First-principles data

r2SCAN meta-GGA run on beta-Si3N4 (P63/m), interstitial O next to interstitial O, net spin 0 μB at charge 0 and 1 μB at charge -1, in a metastable form at charge 0 finished: mass-weighted displacement ΔQ between charge states 0 and -1 = 2.02 amu^½ Å, maximum atomic displacement between charge states 0 and -1 = 0.27 Å